Mg4Ti7N12 (C2) by r²SCAN => density ρ 4.32 g/cm³, E_hull (compound itself excluded from the hull) 36 meV per atom, cohesive energy (E_coh) 5.79 eV per atom
TiNi12Si3 (Im-3m) by r²SCAN => magnetic moment 0.00 μB per atom
BaCu3 (R3m) by r²SCAN => density ρ 5.93 g/cm³, E_hull (compound itself excluded from the hull) 153 meV per atom, cohesive energy (E_coh) 3.31 eV per atom, N(EF) 0.51 per eV per atom
Mg8Hg23BPS31 (Cm) by HSEsol => density ρ 6.38 g/cm³, E_hull (compound itself excluded from the hull) 51 meV per atom
ordered Sn0.1Si0.9 (Imm2) by r²SCAN => density ρ 2.89 g/cm³, E_hull (compound itself excluded from the hull) 53 meV per atom, cohesive energy (E_coh) 4.47 eV per atom
Cu2BeGeS4 (I-4) by HSE => theoretical band gap 2.20 eV
Ca2PdAu (P4/mmm) by r²SCAN => magnetic moment 0.00 μB per atom
TiVRe10N6 (P-6m2) by r²SCAN => heat of formation -0.43 eV per atom
InSn3 (I-42d) by HSE06+D3 => magnetic moment 0.00 μB per atom
CaCuN (P4_2/mmc) by r²SCAN => magnetic moment 0.00 μB per atom
Ba2Al2S5 (C2/c), (100) surface by r²SCAN => VBM depth below vacuum 5.67 eV
LaLuI6 (R3) by HSE => volume 51.6 Å3/atom
P4O6S (P2_1/c) by HSE => theoretical smallest direct gap 4.77 eV
LiZr3Zn4 (Im-3m) by r²SCAN => mean E_vac for a set of vacancies 1.33 eV
Sc4Se3SCl4 (Pm) by r²SCAN+D4 => compression modulus 23 GPa
Zr2N2S (P6_3/mmc) by the study of doping limits (r²SCAN, against HSE06's band edges) => p-type dopability limit above the valence band edge 0.10 eV, n-type dopability limit below the conduction-band minimum (CBM) -1.38 eV
Cr8Mn (I4/mmm) by GGA-PBEsol => shear modulus G 137 GPa, Young's modulus E 348 GPa
HfBe2C2 (P-3m1) by r²SCAN => shear modulus G 216 GPa, Young's modulus E 490 GPa
MnSc2O4(311) slab (Fd-3m) by r²SCAN+U => surface energy γ 1.52 J/m2
MgAl2GeN4 (I-42m) by derived from HSE06, and from the study of self-trapping (r²SCAN, with the carrier's self-interaction removed), with any spin-orbit correction => theoretical separation of the self-trapped hole level from the CBM (any SOC correction included in the gap) 3.77 eV
NaMo3Se3 (P6_3/m) by r²SCAN+rVV10 => magnetic moment 0.00 μB per atom
LiCu5Mg3Zn4Al4Se16 (P1) by r²SCAN => shear modulus G 25 GPa, Young's modulus E 66 GPa
Sc2TlB3 (P-3m1) by r²SCAN => magnetic moment 0.00 μB per atom
GdAg7HgSn3Te4Se8 (P1) by r²SCAN+rVV10 => heat of formation -0.35 eV per atom